RbScVBr₆ (space group P3̄1c, no. 163); HSE06; calculated band gap 3.25 eV
Ag₂ZnIn₂ (space group C2/c, no. 15); r²SCAN; calculated band gap 0.00 eV
Ca2MnIr4P3 (space group P-4m2); r²SCAN; calculated band gap 0.00 eV
AgTe (space group Pnma, no. 62); HSE06; calculated band gap 0.84 eV; vs observed: band gap 0.73 eV (orthorhombic)
V₄WRu₅ (space group P4/mmm, no. 123); r²SCAN; calculated band gap 0.00 eV
BaAl₂Sb₂O₇ (space group R32, no. 155); HSE06; calculated band gap 4.44 eV
MnCr₂V₃(PO₄)₆ (space group P1, no. 1); HSE06; calculated band gap 1.60 eV
calcite-type InBO₃; HSE06; calculated band gap 4.70 eV; vs observed: band gap 5.3 eV (calcite type, powder)
Ca₃Zn₉Ga₂ (space group Immm, no. 71); r²SCAN; calculated band gap 0.00 eV
Tl₂HgMnCl₆ (space group C2/m, no. 12); HSE06; calculated band gap 2.37 eV
KRaLaWO₆ (space group F4̄3m, no. 216); r²SCAN; calculated band gap 2.98 eV
LaPtP (space group I4₁md, no. 109); HSE06; calculated band gap 0.00 eV
Ca3PdN (space group Pm-3m); r²SCAN; calculated band gap 0.00 eV
ZnNi₂O₄ (space group Cm, no. 8); HSE06; calculated band gap 1.20 eV
SmNiC₂ (space group Amm2, no. 38); r²SCAN (remark: 4f levels left out); calculated band gap 0.00 eV
CrNb₂O₆ (space group P4₂/mnm, no. 136); r²SCAN+U; calculated band gap 0.24 eV
Sr₄LaY₃Te₈ (space group R3̄m, no. 166); HSE06; calculated band gap 0.00 eV
Pu₂BrF₄ (space group R3̄m, no. 166); r²SCAN+U; calculated band gap 0.00 eV
MgV₂O₄ (space group P1, no. 1); HSE06; calculated band gap 2.63 eV
Ba₂Cu(PO₄)₂ (space group C2/m, no. 12); HSE06; calculated band gap 4.15 eV
Rb₄Pa₃NpO₁₂ (space group Im3̄m, no. 229); HSE06; calculated band gap 3.31 eV
VSbF₅ (space group C2/c, no. 15); HSE06; calculated band gap 2.19 eV
K₂CeThTe₄ (space group P2/m, no. 10); HSE06; calculated band gap 0.00 eV
SrPd₃Si₂ (space group P6/mmm, no. 191); r²SCAN; calculated band gap 0.00 eV